Computed values

Task: estimate the LDA result for a neutral N vacancy (next to 3 Ge and 1 Si) in SnGe4SiN8 (C2/m) (28-atom cell).
Answer: calculated E_LUMO − E_HOMO 0.000 eV

Task: estimate the LAK result for KHgAs (P63/mmc).
Answer: calculated E_LUMO − E_HOMO 0.000 eV

Task: estimate the PBE result for S(As) (next to 1 Ga and 3 In) in InGa2PAs2 (P3m1) (x_S = 5.56%).
Answer: calculated E_LUMO − E_HOMO 0.000 eV

Q: What does PBEsol give for Sn(Al) (site 2 of 2) in indium gallium aluminum antimonide (InGaAl2Sb4) (P1) (1 out of 8)?
A: The calculated E_LUMO − E_HOMO is 0.000 eV.

Q: What does optB88-vdW give for Hg(In) in CuPt-ordered InGaAs2 (1 out of 7)?
A: The calculated E_LUMO − E_HOMO is 0.000 eV.

Task: estimate the PBEsol result for Si substituting for In (next to 4 N) in In5AlN4As2 (Cm) (1 in 15).
Answer: calculated E_LUMO − E_HOMO 0.000 eV

Task: estimate the PBE+D3(BJ) result for Te(Sb)^{0} (site 2 of 3) in BiSb3SeTe5 (Cm) (simulation box of 30 atoms).
Answer: calculated E_LUMO − E_HOMO 0.000 eV

Q: What does PBEsol give for a substitutional Hg impurity at the Sc site in ScIn3N4 (Pm-3m) (1 in 4)?
A: The calculated E_LUMO − E_HOMO is 0.000 eV.

Task: estimate the PBE0 result for N substituting for O (next to 1 Hf and 2 Zr) in HfZr2TiO8 (C222) (12.5% N).
Answer: calculated E_LUMO − E_HOMO 2.884 eV, total spin moment per cell 1 μ_B and largest local magnetic moment (spin contribution) 0.540 μ_B

Q: What does r2SCAN+rVV10 give for P(S) (site 2 of 2) in Sn5S4Se6 (P-3m1) (x_P = 25%)?
A: The calculated E_LUMO − E_HOMO is 0.000 eV.

Q: What does HSE06@PBE give for Au(Mg) in rutile MgF2 (1 out of 8)?
A: The calculated E_LUMO − E_HOMO is 2.598 eV, the total spin moment per cell is 1 μ_B and the largest local magnetic moment (spin contribution) is 0.654 μ_B.

Q: What does PBE give for Sn(In) (next to 2 P and 2 Sb) in In3GaP3Sb (Pmm2) (x_Sn = 16.7%)?
A: The calculated E_LUMO − E_HOMO is 0.000 eV.

Q: What does LDA give for Cl(S) (site 2 of 4) in GeSb2S4 (R3m) (x_Cl = 6.25%)?
A: The calculated E_LUMO − E_HOMO is 0.000 eV.

Q: What does PBEsol give for Ge substituting for Al in Cu2InAlO4 (R-3m) (1 in 4)?
A: The calculated E_LUMO − E_HOMO is 0.000 eV.

Task: estimate the PBEsol result for a neutral As vacancy (site 2 of 2) in CoAs2 (P-1) (36-atom cell) (remark: doubtful: the moment doesn't fit the electron count, so bands are partly filled on this k-mesh).
Answer: calculated E_LUMO − E_HOMO 0.000 eV

Task: estimate the PBEsol result for V(Sr)^{0} in cubic SrSi2 (simulation box of 24 atoms).
Answer: calculated E_LUMO − E_HOMO 0.000 eV